Calculated properties

bare Co(0001), surface Co atom (bonded to 9 Co, and to C and S of the adsorbate; 0.3 Å above the adsorbate-free surface's top heavy atom) beside reacted thiophene (rearranged), coverage 1.19 per nm² by r²SCAN ΔSCF on r²SCAN+rVV10 geometries (remark: its lab check passed, but had no case like this; its calibration, in a metal, may not carry over; other products may be lower; about the mean of a spin-split line) -> core-level Co 2p3/2 binding energy (from the Fermi level, calibrated to one measured line) 778.38 eV
CoSi₂(111) (bare, Si-Co-Si termination), surface Co atom (bonded to 7 Si, and to C of the adsorbate; 0.5 Å below the adsorbate-free surface's top heavy atom) beside reacted HCOOH (split into OH (on Si) and CHO (on Co and Si)), θ = 0.91 nm⁻² by RPBE ΔSCF on r²SCAN+rVV10 geometries (remark: its lab check passed, but had no case like this; its calibration, in a metal, may not carry over; other products may be lower) -> core-level Co 2p3/2 binding energy (from the Fermi level, calibrated to one measured line) 779.00 eV